pristine platinum (111) substrate, C atom (in CH3; bonded to 3 H, and to Pt of the surface) of the adsorbed product of the step SiMe3* → SiMe2* + Me* (earlier: SiMe3(NMe2) dissociates at its bond to NMe2), areal coverage of 0.94 per square nanometer by PBEsol ΔSCF on r2SCAN+rVV10 geometries (remark: its lab check passed, but had no case like this; the program warned about the relaxation's electronic state; the product may have lower forms) -> C 1s binding energy (referenced to the Fermi level, calibrated to one measured line) 283.20 eV
P on Si's site with added H near the interface of nitrided SiO2 on the polar faces of 4H-SiC, 0.7 Å inside 4H-SiC at interface 1 with nitrided SiO2 (Si face, (0001)) by r²SCAN (remark: one site in one model; not checked against measurements) -> hydrogen binding energy (> 0 if bound) relative to the interstitial 4.9 Å within 4H-SiC, E_F at the VBM of 4H-SiC 1.50 eV, energy to release H into an interstitial site 4.9 Å into 4H-SiC, Fermi level mid-gap in 4H-SiC 3.01 eV, binding energy (positive if bound) relative to interstitial H 4.9 Å into the 4H-SiC, Fermi level at the CBM of 4H-SiC 3.18 eV